{"formula": "ZrTi4NbN6", "sg": "P3m1", "case": "neutral N vacancy (site 3 of 6), 48-atom cell", "xc": "HSE06", "remark": "doubtful: the cells may differ in a second way, such as a distortion that only some of them made, so their differences needn't come from the stated change", "DOS near EF (about ±0.4 eV) [states/eV per atom]": 0.320}
{"formula": "Cr2AgS4", "sg": "I41/amd", "case": "Zn substituting for Ag, 1 in 4", "xc": "PBEsol", "DOS near EF (about ±0.4 eV) [states/eV per atom]": 0.394, "spin polarisation in the vicinity of the Fermi level [%]": 84.65, "cell spin magnetic moment [Bohr magnetons]": 21.05, "maximum atom-resolved spin moment [Bohr magnetons]": 2.609}
{"formula": "La3Ir8In", "sg": "Cm", "case": "Ag substitutional on Ir (site 2 of 4), 1 in 24", "xc": "r2SCAN", "DOS near EF (about ±0.4 eV) [states/eV per atom]": 0.812}
{"formula": "BaPdAg2Ga4", "sg": "R-3m", "case": "Li substitutional on Pd, 1 in 4", "xc": "HISS", "DOS near EF (about ±0.4 eV) [states/eV per atom]": 0.307}